First-principles data

formula	symmetry	functional	bulk modulus [GPa]
RuMgAs	#129	GGA-PBEsol	110
Ba3FeNb2O9	P-3m1	GGA-PBEsol	156